crystal  symmetry  system  functional  result
Ca$_3$Pt$_2$Rh$_2$Ge$_4$  C2/m  Sn$_{Ge}$ (3-fold site), 1/12 substitution  DFT (r2SCAN)  lattice constant a 5.932 Å; lattice constant b 24.99 Å; lattice constant c 4.176 Å; mean distance from the doped site to its 3 nearest neighbours 2.601 Å; change in volume per atom 1.395 %
SrCo3B2  P6/mmm  -  DFT (r2SCAN)  lattice constant a 5.285 Å; lattice constant c 2.758 Å
Li$_4$ZnN$_2$  C2/m  -  DFT-PBEsol  lattice constant a 6.242 Å; lattice constant b 3.603 Å; lattice constant c 6.670 Å; density 2.822 g/cm³; mean distance to the nearest neighbour 1.955 Å; mean distance from Zn to its 2 nearest neighbours 1.829 Å
Pd$_2$InS$_3$  P$\bar{3}$m1  -  DFT (r2SCAN)  lattice constant a 7.187 Å; lattice constant c 5.099 Å
HfIr5Al4  P4/mmm  Ru substituting for Ir (13-fold site), 1 in 20  DFT (r2SCAN)  lattice constant a 2.982 Å; lattice constant c 15.91 Å; mean distance from the doped site to its 13 nearest neighbours 2.808 Å; change in volume per atom -0.001 %
Y2Cu3InGa4  P-4m2  -  DFT (r2SCAN)  lattice constant a 4.106 Å; lattice constant c 10.62 Å
ordered Hf$_{0.5}$Ti$_{0.5}$As$_{0.5}$P$_{0.5}$  P$\bar{3}$m1  -  DFT-PBEsol  lattice constant a 3.599 Å; lattice constant c 12.15 Å; density 8.099 g/cm³; mean distance to the nearest neighbour 2.518 Å; shortest distance between two atoms 2.435 Å
Ta$_2$Mo  P4/nmm  -  DFT (r2SCAN)  lattice constant a 3.226 Å; lattice constant c 9.916 Å; density 14.73 g/cm³; mean distance to the nearest neighbour 2.799 Å; shortest distance between two atoms 2.745 Å
Ca$_2$Sn$_3$O$_8$  C2/m  Ta$_{Sn}$ (site 1 of 2), 1/6 substitution  DFT (r2SCAN)  lattice constant a 11.33 Å; lattice constant b 6.440 Å; lattice constant c 5.325 Å; mean distance from the doped site to its 6 nearest neighbours 2.013 Å; change in volume per atom 0.848 %
V7Rh  I4/mmm  Zr substituting for V (next to 1 Rh and 13 V), 1 in 28  DFT (r2SCAN)  lattice constant a 4.229 Å; lattice constant c 12.01 Å; mean distance from the doped site to its 14 nearest neighbours 2.811 Å; change in volume per atom 1.997 %
HfS$_2$  -  Se$_{S}$ in a sheet, 1/24 substitution  DFT (r2SCAN)  lattice constant a 3.644 Å; height between the outermost atoms 3.067 Å; mean distance from the doped site to its 3 nearest neighbours 2.672 Å; change in area per atom 0.274 %
cubic antiperovskite Ba$_3$SnO  -  Br$_{O}$, 1/8 substitution  DFT (r2SCAN)  lattice constant a 5.550 Å; mean distance from the doped site to its 6 nearest neighbours 3.069 Å; change in volume per atom 4.644 %
Hf$_4$Mn  I4/m  Zr$_{Hf}$, 1/20 substitution  DFT (r2SCAN)  lattice constant a 7.810 Å; lattice constant c 3.233 Å; mean distance from the doped site to its 12 nearest neighbours 3.093 Å; change in volume per atom 0.167 %
Mg$_2$VBr$_6$  C2/m  -  r²SCAN+D3(BJ)  lattice constant a 16.63 Å; lattice constant b 3.812 Å; lattice constant c 7.637 Å; density 4.088 g/cm³; mean distance to the nearest neighbour 2.649 Å; β of the conventional cell 103.6 °
MnAu$_2$Al  P6$_3$/mmc  -  DFT (r2SCAN)  lattice constant a 4.357 Å; lattice constant c 8.448 Å
Ga$_3$NPAs  Cm  Sb$_{As}$ (site 1 of 2), 1/6 substitution  DFT (r2SCAN)  lattice constant a 12.29 Å; lattice constant b 3.701 Å; lattice constant c 10.37 Å; mean distance from the doped site to its 4 nearest neighbours 2.543 Å; change in volume per atom 1.513 %
Co$_2$AlGe$_2$  C2/m  -  DFT (r2SCAN)  lattice constant a 6.961 Å; lattice constant b 4.020 Å; lattice constant c 4.720 Å; density 7.294 g/cm³; mean distance to the nearest neighbour 2.374 Å; mean distance from Ge to its 11 nearest neighbours 2.628 Å
HfPtGe  Pnma  Sn substituting for Ge, 1 in 8  DFT (r2SCAN)  lattice constant a 6.665 Å; lattice constant b 3.993 Å; lattice constant c 7.693 Å; mean distance from the doped site to its 9 nearest neighbours 2.796 Å; change in volume per atom 2.006 %
TlSe-type In$_{0.5}$Ga$_{0.5}$Se  I4/mcm  Sn$_{Ga}$, 1/8 substitution  DFT (r2SCAN)  lattice constant a 8.342 Å; lattice constant c 6.173 Å; mean distance from the doped site to its 4 nearest neighbours 2.541 Å; change in volume per atom 3.921 %
In$_7$Sn$_2$  P$\bar{3}$1m  Si$_{Sn}$, 1/6 substitution  DFT (r2SCAN)  lattice constant a 5.739 Å; lattice constant c 8.304 Å; mean distance from the doped site to its 12 nearest neighbours 3.270 Å; change in volume per atom -1.151 %
Fe3NiSi4  R3  -  DFT (r2SCAN)  lattice constant a 6.237 Å; lattice constant c 7.702 Å
ordered PbS$_{0.875}$Se$_{0.125}$  Cmmm  Cl$_{S}$ (site 2 of 3), 1/14 substitution  DFT (r2SCAN)  lattice constant a 8.504 Å; lattice constant b 24.06 Å; lattice constant c 4.262 Å; mean distance from the doped site to its 6 nearest neighbours 3.143 Å; change in volume per atom 0.906 %
Fe4Pt3Pd2  C2/m  -  DFT (r2SCAN)  lattice constant a 8.437 Å; lattice constant b 3.888 Å; lattice constant c 7.992 Å; density 13.42 g/cm³; mean distance to the nearest neighbour 2.603 Å; β of the conventional cell 105.4 °
TiAu$_3$Zn$_3$  R$\bar{3}$  -  DFT-PBEsol  lattice constant a 6.655 Å; lattice constant c 18.01 Å; density 12.04 g/cm³; mean distance to the nearest neighbour 2.564 Å; shortest distance between two atoms 2.545 Å